| compound | space group | system | theory | remark | result | experimental value |
|---|---|---|---|---|---|---|
| SrGaP | Cmcm | - | DFT (r2SCAN) | - | calculated VBM–CBM gap 0.00 eV | - |
| Mg$_2$GaCr$_3$S$_8$ | R$\bar{3}$m, #166 | - | DFT (r2SCAN) | - | mass per unit volume 3.31 g/cm³; formation energy ΔE$_{cp}$ relative to the most competing phases 28 meV atom⁻¹; atomization energy per atom 4.06 eV per atom | - |
| LaAuSb$_2$ | P4/nmm, #129 | - | DFT (r2SCAN) | - | shear elastic modulus 29 GPa; Young's modulus 77 GPa | - |
| Li4CoF7 | P1 | - | r2SCAN+U, with HSE06's ε∞ | - | highest longitudinal piezoelectric g constant 335.0 mV m/N; maximum electromechanical coupling coefficient k_t² 15.0 %; maximum thickness-shear electromechanical coupling coefficient k² 18.3 %; maximum piezoelectric energy-harvesting FOM (e$_{31}$,f)²/(ε_0ε_r) 6.5 GPa | - |
| Sc$_3$HfO$_4$ (120) surface | Cmmm, #65 | - | DFT (r2SCAN) | - | surface energy per unit area 0.81 J/m² | - |
| Cr$_3$Ta$_8$O$_{24}$ | Pmm2, #25 | - | Boltzmann equation in r2SCAN+U | without scattering by electrons or spins; metallic, and in good metals electrons carry most of the heat; the lattice part leaves out scattering by electrons, so may be too high | average κ$_{lat}$ (r2SCAN+U, 300 K) 5.65 W/mK | - |
| YCu$_2$ScTe$_4$ | P3m1, #156 | - | hybrid DFT (HSE06) | - | calculated E$_g$^dir 1.48 eV; calculated band gap with SOC 0.69 eV | - |
| CaIr$_2$P$_2$ | P3$_2$21, #154 | - | strained cells' levels (r2SCAN, without spin-orbit coupling) | - | electron deformation potential 2.0 eV | - |
| FeZn7 | Fm-3m | - | DFT (r2SCAN) | - | mass per unit volume 7.82 g/cm³; formation energy ΔE$_{cp}$ relative to the most competing phases 25 meV atom⁻¹; atomization energy per atom 1.85 eV per atom; density of states at the Fermi level 0.28 per eV per atom | FeZn7 (δ1, P63/mmc): density = 7.25 g/cm³ |
| CdIn$_4$As$_4$Se | Cm, #8 | - | r2SCAN+rVV10 | - | shear elastic modulus 25 GPa; Young's modulus 66 GPa | - |
| ThCo2Ge2 | I4/mmm | (116) surface | DFT (r2SCAN) | - | surface energy per unit area 1.46 J/m² | - |
| LiNb2O5 | Cmcm | - | DFT (r2SCAN) | - | shear elastic modulus 50 GPa; Young's modulus 134 GPa | - |
| BaLaO | P4/nmm, #129 | - | DFT (r2SCAN) | - | K$_0$ 22 GPa | - |
| BaErCd$_4$ | P6/mmm, #191 | - | isotropic Eliashberg theory in r2SCAN | - | isotropic Eliashberg T$_c$ (r2SCAN) 0.8 K | - |
| Sr$_2$Pd$_3$Bi$_5$ (121) surface | Ibam, #72 | - | r2SCAN+rVV10 | - | surface energy per unit area 0.62 J/m² | - |
| Ni$_3$RhGa$_4$ (104) surface | P4/mmm, #123 | without spin polarization | DFT (PBEsol) | - | E$_{vac}$ − E$_F$ 4.86 eV | - |
| Fe$_5$Co$_4$Ge | C2/m, #12 | - | DFT (r2SCAN) | - | atomic volume 11.5 Å3/atom | - |
| Sr$_2$CaSn$_5$ | Cmcm, #63 | - | DFT (r2SCAN) | - | K$_0$ 37 GPa | - |
| Tc$_8$Co (211) surface | I4/mmm, #139 | - | DFT (r2SCAN) | - | E$_{vac}$ − E$_F$ 4.61 eV | - |
| Cd$_4$TeSe$_3$ | P$\bar{4}$3m, #215 | - | AMSET without the carriers' screening of phonons (r2SCAN's bands fitted to HSE06's, with spin-orbit coupling) | - | ratio of POP to total scattering rate for holes in the pristine crystal at T = 600 K 93 %; p-type power factor anisotropy at 600 K (AMSET, best-axis peak over worst-axis value at the same doping) 1.0; AMSET best-axis power factor S²σ at optimal hole doping at 600 K 9.0 μW/(cm K²); AMSET-predicted p-type electrical conductivity at a carrier density of 10¹⁹ cm⁻³ and T = 600 K 20 S/cm; μ$_p$ from AMSET at 600 K and 10¹⁹ holes/cm³ 12 cm² V⁻¹ s⁻¹ | - |
| Rb4SnO4 | P-1 | - | TASK | - | calculated TASK lowest direct band gap minus fundamental band gap 0.06 eV | - |
| Ca$_2$Ti$_3$O$_8$ | C2/m, #12 | - | hybrid DFT (HSE06) | - | lattice contribution to the thermal conductivity at room temperature, maximum over all directions (Boltzmann transport, HSE06) 3.64 W/mK | - |
| AgIn$_3$As$_2$Te$_2$ | P$\bar{4}$m2, #115 | - | hybrid DFT (HSE06) | - | calculated E$_g$^dir 0.38 eV; mass per unit volume 5.71 g/cm³; formation energy ΔE$_{cp}$ relative to the most competing phases 12 meV atom⁻¹ | - |
| wurtz-stannite AgCd$_2$GaS$_4$ | - | - | ensemble Monte Carlo (on r2SCAN's valleys corrected by HSE06) | - | mean electron velocity over the first 50 nm of travel (E = 100 kV/cm) 2.50 10⁷ cm/s; electron v$_d$ (100 kV/cm) 1.39 10⁷ cm/s | - |